Simulation summary

With r2SCAN+rVV10, we obtain for a Si dopant on an Al site (Si(Al)) (site 1 of 3) in Al3Ag5 in #160 (on 1 of 12 sublattice sites) a substitution energy of 0.6 eV.